{"formula": "Ti6Ga2C5", "sg": "P-3m1", "xc": "two-component LDA", "perfect-crystal positron annihilation lifetime [ps]": 177}
{"formula": "LaZrGe", "sg": "I4/mmm", "case": "(001) surface", "xc": "RPBE", "RPBE E_ads(NH₃, molecular) [eV]": -0.49}